DFT results

When orthorhombic SrZrO3 (Pnma) is calculated with PBEsol (remark: this method missed its lab check), the theoretical band-gap energy is 3.76 eV.
We ran r2SCAN+rVV10 on the reaction MoO2Cl2 → MoOCl2* + O* at a full inhibitor layer of acetylacetone (enol) (bound by Hacac → C5H7O2* + ½ H2; 2.5 per nm²) on clean (0001) surface of ruthenium (surface cell area 1.57 nm²) (remark: the inhibitors move aside, over an unknown barrier) and found that its Bader atomic charge of the Ru atom taking part in the reaction, at the transition state is 0.16 e, its Bader atomic charge of the Mo atom taking part in the reaction, at the transition state is 1.66 e and its Bader atomic charge of the O atom taking part in the reaction, at the transition state is -0.93 e.
When a Si atom (in Cl3Si; bonded to 3 Cl, and to O of the surface) of reacted SiCl4 (split into Cl3Si (on O and Zn) and Cl (on Ga)) on bare amorphous InGaZnO4 (coverage 0.86 per nm²) is calculated with PBEsol ΔSCF on r2SCAN+rVV10 geometries (remark: not checked against measurements; one small patch, and a learned potential made the glass; other products may be lower), the ΔE_B(Si 2p3/2) relative to Si bound to 4 Cl in SiCl4(g) is -1.10 eV.
We ran transition-state theory on r2SCAN+rVV10 on the reaction N-H* + TiI4 → N-TiI3* + HI on a-Si3N4 with 4.3 NH2/nm² and 4.3 NH/nm² (A = 1.16 nm², P = 10 Pa) (remark: this method missed its lab check on sticking probabilities; its edge-sharing tetrahedra may be unusually reactive; one patch of a glass that a learned potential made; other bonds change too; the adsorbed by-product has given its proton to another atom; the slab has a lower form) and found that its log10 of the net rate per site in s⁻¹ at 150 °C, for this reaction in the absence of competing ones is 4.0, its log10 of the net rate per site in s⁻¹ at 250 °C, for this reaction in the absence of competing ones is 3.8, its log10 of the net rate per site in s⁻¹ at 350 °C, for this reaction in the absence of competing ones is 3.1 and its log10 of the net rate per site in s⁻¹ at 450 °C, for this reaction in the absence of competing ones is 2.4.
When platinum impurity atoms dissolved in tetragonal WSi2 (I4/mmm) (Δμ_i ≤ 0 and vacancy E_f ≥ 0 as the only bounds on the rich limits, no limits from other compounds) is calculated with r²SCAN (remark: this method missed its lab check; may not be converged with the cell's size; this route is in doubt), the Q (V_W mechanism, equilibrium, W-rich, from the most stable site) is 10.15 eV, the equilibrium activation energy Q for diffusion via Si vacancies in the W-rich limit, measured from its lowest-energy site is 2.31 eV, the equilibrium activation energy Q for diffusion via W vacancies in the Si-rich limit, measured from its lowest-energy site is 8.66 eV and the Q (V_Si mechanism, equilibrium, Si-rich, from the most stable site) is 3.62 eV.
When Fe at the bcc Mo Σ9 (114)[1-10] symmetric tilt GB (one solute per 0.84 nm² of boundary area) is calculated with PBEsol (remark: only its sign in r2SCAN was checked against measurements), the Rice-Wang change in work of separation per solute atom, solute at its most stable site on either fracture surface (negative if embrittling) is 0.45 eV.
We ran ωB97M-V//ωB97X-D3(BJ) on the reaction ZrOI2(g) + e⁻ → ZrOI⁺(g) + I(g) + 2e⁻ (remark: not checked against measurements; includes a large, rough spin-orbit shift) and found that its thermodynamic threshold energy at 0 K is 10.64 eV.
When the reaction C2H4* → 2 CH2* on Si-terminated PtSi(011) (axes b < a < c) is calculated with harmonic transition-state theory on optB88-vdW//rev-vdW-DF2 (remark: the same calculation in rev-vdW-DF2 missed its lab check on barriers), the lg(k_fwd/s⁻¹) at 200 °C is -8.3, the lg(k_fwd/s⁻¹) at 300 °C is -4.3, the lg(k_fwd/s⁻¹) at 400 °C is -1.5, the base-10 logarithm of the per-site reverse rate constant in s⁻¹ at 300 °C and unit coverages is 6.7 and the log10 γ at 300 °C, γ = reaction probability per gas-surface collision is -6.5.
When the etch step (*Ge)2SiF2 + H(g) → (*Ge)SiHF2 + *Ge• (H• breaking the Si-Ge back bond, from the Si side; once the site has reacted with 1 F2) on Si0.5Ge0.5(100)-(2×1), with one F on each dimer atom (at a site where one Si atom starts bonded to F at 1.58, F at 1.59, Ge at 2.37, Ge at 2.37 Å, 1.22 nm² cell) is calculated with r2SCAN+rVV10 (remark: its electronic state is in doubt; one random arrangement of the alloy), the Si-H distance of the newly formed bond in the product is 1.47 Å.
When the etch step (*O)3SiF + HF(g) + H2O(g) → (*O)2SiF2 + *OH + H2O(g) (HF breaking the Si-O back bond, with H2O as the proton's relay) on SiO2 (amorphous, free surface OH: 1.4 nm⁻²) (cleavage of the 1.66 Å bond of the Si initially coordinated by F at 1.58 Å and O at 1.62, 1.64 and 1.66 Å, cell area 1.45 nm²) is calculated with r2SCAN+rVV10 (remark: not checked against measurements; a lower adsorbed state, with the proton already passed, may exist; one patch of a glass that a learned potential made; one site of one small amorphous model; the surface is metastable, as it has a lower form), the co-adsorption energy of the two reactant molecules (negative if bound) is -1.21 eV.
When the gas-phase reaction [CoI2]2 → 2 CoI2 is calculated with a collision-limit estimate on r2SCAN-D4//PBE0-D3(BJ) (remark: not checked against measurements; a ground state's spin is unsure; spin-orbit coupling is treated only roughly), the upper limit of log10 k∞ (k∞ in s⁻¹) at 200 °C is 2.2, the upper limit of log10 k∞ (k∞ in s⁻¹) at 300 °C is 5.0 and the upper limit of log10 k∞ (k∞ in s⁻¹) at 400 °C is 6.9.
When the oxygen vacancy with 2 neighboring O replaced by 2 N near the interface between amorphous SiO2 and amorphous InGaZnO4 (model 2) (at a depth of 1.2 Å in amorphous InGaZnO4 from interface 1) is calculated with HSE06 (remark: one site in one model), the net spin magnetic moment in charge state +2 is 2 Bohr magnetons and the largest atomic Hirshfeld spin population, on N, charge state +2 is 0.82 Bohr magnetons.
We ran DD-PBE0 on HSE06 geometries on a nitrogen–hydrogen defect pair (N_O–H_i) in monoclinic ZrO2 (P21/c) (charge +1, spin 1/2, on the O site with 3 Zr at a mean 2.09 Å, about C1 symmetry, nucleus: Zr with 6 O at 2.10 to 2.22 Å, 1 N at 2.22 Å and 1 H at 2.38 Å, 2.22 Å from the atom with the most spin) (remark: this charge is never the stable one) and found that its net spin within the atom's Voronoi cell is -0.003 electrons.
When the reaction HfCl4 → HfCl3* + Cl* at a full inhibitor layer of methanesulfonic acid (bound by MeSO3H → CH3SO3* + ½ H2; 5.4 per nm²) on clean (111) surface of copper (surface cell area 1.48 nm²) is calculated with rev-vdW-DF2//r2SCAN+rVV10 (remark: not checked against measurements; an inhibitor lifts off the surface, over an unknown barrier; from a constrained structure, not a true saddle; includes a rearrangement of the surface; the inhibitors move aside, over an unknown barrier; the reference layer relaxed to a lower form; the top may be a constrained point on the way into the layer), the ΔE‡ relative to the separated reactants is -0.54 eV and the E_TS(inhibited) − E_TS(uninhibited), each at its best site is 0.10 eV.
When the surface reaction Mo(NH)F3(ads) + H(ads) → Mo(NH)F2(ads) + HF(ads) on Mo/N-terminated β-Mo2N(001) is calculated with harmonic transition-state theory on r2SCAN+rVV10//rev-vdW-DF2 (remark: the same calculation in rev-vdW-DF2 missed its lab check on barriers), the log10(k_f/s⁻¹) at 200 °C, per site at unit coverages is -11.8, the log10(k_f/s⁻¹) at 300 °C, per site at unit coverages is -7.3, the log10(k_f/s⁻¹) at 400 °C, per site at unit coverages is -4.1 and the base-10 logarithm of the per-site reverse rate constant in s⁻¹ at 300 °C and unit coverages is 9.6.
We ran transition-state theory on rev-vdW-DF2//r2SCAN+rVV10 on the reaction Ru(chd)(CO)3 → Ru(chd)(CO)2* + CO (Ru(chd)(CO)3 = tricarbonyl(1,3-cyclohexadiene)ruthenium) on amorphous HfO2 with 6.7 OH per nm² (1.19 nm² cell, gas at 10 Pa) (remark: this method missed its lab check on sticking probabilities; one patch of a glass that a learned potential made) and found that its log10 of the net rate per site in s⁻¹ at 150 °C, for this reaction in the absence of competing ones is -9.1, its log10 of the net rate per site in s⁻¹ at 250 °C, for this reaction in the absence of competing ones is -7.6, its log10 of the net rate per site in s⁻¹ at 350 °C, for this reaction in the absence of competing ones is -6.5 and its log10 of the net rate per site in s⁻¹ at 450 °C, for this reaction in the absence of competing ones is -5.7.